AuSb2S2 (P2_1/m, No. 11); r²SCAN+rVV10; average volume per atom 26.1 Å³ per atom
HP3-SiS2, F substituting for S, in the growth that favours it most; r²SCAN with HSE06 band edges; ΔE_f(q = +1) with the Fermi energy at the VBM -0.39 eV; ΔE_f(q = 0) with the Fermi energy at the VBM 1.65 eV; ΔE_f(q = -1) with the Fermi energy at the VBM 4.65 eV; ΔE_f(q = -2) with the Fermi energy at the VBM 8.89 eV; ΔE_f(q = -3) with the Fermi energy at the VBM 13.35 eV
Cr2N (P-31m, No. 162), dilute Pd dopant; r2SCAN (remark: it replaces Cr); ΔH_soln (at solute saturation) 1.74 eV; misfit volume ΔV 6.6 Å³ per solute atom
C6H12CaMnO12 (1 0 -1) (C2/c, No. 15), outermost layer H (out of 3 H), subsurface 2 H (out of 3 H) and C, from the bulk band edges; HSE06; ionisation energy 6.06 eV
WO3 (0 1 0) (Pbcm, No. 57), outermost layer O, subsurface W, from the bulk band edges; HSE06; ionisation energy 8.79 eV
C11b Ti2Pd, neutral Pd vacancy defect, Pd-rich; r2SCAN; defect formation enthalpy ΔH_f 2.24 eV
YSc3Se6 (P2_1/m, No. 11), Mg substituting for Y; r²SCAN with HSE06 band edges; (0/-) acceptor level above the valence band 0.03 eV; (0/-) acceptor level below the conduction band 1.14 eV
Al2GeO5 (Pnnm), O vacancy, site 4g at 0.07 0.14 0, in the growth that favours it most; r²SCAN with HSE06 band edges (remark: further charges may be stable; The perfect crystal gains by a distortion that a defect or a carrier set off in another calculation, so it is probably unstable at 0 K, and these numbers are for the undistorted form); defect formation energy at mid-gap 1.02 eV
La2Pd2O5 (P4_2/m, No. 84), antisite La on the Pd sublattice, in the growth that favours it most; r²SCAN with HSE06 band edges (remark: further charges may be stable); defect formation energy at mid-gap 2.17 eV
anatase TiO2 (I4_1/amd, No. 141), O vacancy defect paired with F substituting for O; r2SCAN; E_b for F_{O}[+] + Vac_{O}[2+] -> (F_{O}–Vac_{O})[3+] (positive if bound) -0.10 eV
Sr2CrMoO6 (1 1 1) (C2/m, No. 12), outermost layer 2 O, subsurface O; r²SCAN+U; surface energy σ 1.47 J/m²
HoTaO4 (C2/c, No. 15), F substituting for O, site 8f at 0.16 0.29 0.66; r²SCAN with HSE06 band edges; free-to-bound emission linewidth at 300 K (hole capture in charge state 0) 0.68 eV